When Y₃Cu₂Al₉ (space group Immm) is calculated with r2SCAN meta-GGA, the Drude plasma energy ħΩ_p is 3.18 eV, the v_F,rms is 5.21 ×10⁵ m/s, the electrical resistivity times electron MFP is 27.2 ×10⁻¹⁶ Ω m², the minimum plasma frequency is 2.53 eV, the max. plasma freq. is 3.77 eV and the ρλ along the most favorable axis is 19.7 ×10⁻¹⁶ Ω m².

We ran r2SCAN meta-GGA on VRh₆Sn (space group P4/mmm) and found that its Drude plasma energy ħΩ_p is 4.54 eV, its v_F,rms is 4.38 ×10⁵ m/s, its electrical resistivity times electron MFP is 11.2 ×10⁻¹⁶ Ω m², its minimum plasma frequency is 3.73 eV, its max. plasma freq. is 4.89 eV and its ρλ along the most favorable axis is 9.55 ×10⁻¹⁶ Ω m².

We ran r2SCAN meta-GGA on TiPdPt₁₄ (space group P4/mmm) and found that its Drude plasma energy ħΩ_p is 4.96 eV, its v_F,rms is 3.20 ×10⁵ m/s, its electrical resistivity times electron MFP is 7.22 ×10⁻¹⁶ Ω m², its minimum plasma frequency is 4.73 eV, its max. plasma freq. is 5.06 eV and its ρλ along the most favorable axis is 7.03 ×10⁻¹⁶ Ω m².

We ran r2SCAN meta-GGA on Ti₆IrPt (space group Pm3̄) and found that its Drude plasma energy ħΩ_p is 3.18 eV, its v_F,rms is 2.84 ×10⁵ m/s, its electrical resistivity times electron MFP is 14.6 ×10⁻¹⁶ Ω m² and its transport spin polarization is 13 %.

We ran r2SCAN meta-GGA on SrCaZnSi₃ (space group Fmmm) and found that its Drude plasma energy ħΩ_p is 3.38 eV, its v_F,rms is 5.10 ×10⁵ m/s, its electrical resistivity times electron MFP is 23.3 ×10⁻¹⁶ Ω m², its minimum plasma frequency is 2.25 eV, its max. plasma freq. is 3.87 eV and its ρλ along the most favorable axis is 18.8 ×10⁻¹⁶ Ω m².

We ran r2SCAN meta-GGA on La₂Ni₂In₃ (space group C2/m) and found that its Drude plasma energy ħΩ_p is 3.40 eV, its v_F,rms is 3.81 ×10⁵ m/s, its electrical resistivity times electron MFP is 17.1 ×10⁻¹⁶ Ω m², its minimum plasma frequency is 3.14 eV, its max. plasma freq. is 3.78 eV and its ρλ along the most favorable axis is 13.6 ×10⁻¹⁶ Ω m².

We ran r2SCAN meta-GGA on SmCoSi (space group P4/nmm) and found that its Drude plasma energy ħΩ_p is 2.31 eV, its v_F,rms is 3.18 ×10⁵ m/s, its electrical resistivity times electron MFP is 33.0 ×10⁻¹⁶ Ω m², its minimum plasma frequency is 1.82 eV, its max. plasma freq. is 2.52 eV and its ρλ along the most favorable axis is 28.7 ×10⁻¹⁶ Ω m².

When HgZnF₅ (space group C2/c) is calculated with r2SCAN meta-GGA, the Drude plasma energy ħΩ_p is 2.06 eV, the v_F,rms is 2.57 ×10⁵ m/s, the electrical resistivity times electron MFP is 32.5 ×10⁻¹⁶ Ω m², the minimum plasma frequency is 1.05 eV, the max. plasma freq. is 3.17 eV and the ρλ along the most favorable axis is 15.0 ×10⁻¹⁶ Ω m².